[HSEsol] Cl48CrK7Rb16Rh8 (space group P1): volume = 31.5 Å^3/atom
[r2SCAN] Ga2Ta2W (space group P4/mbm): volume = 15.9 Å^3/atom
[r2SCAN] Ta4In (space group R-3m): volume = 18.7 Å^3/atom
[r2SCANh] Ca16O48SbSn15 (space group P-1): volume = 12.3 Å^3/atom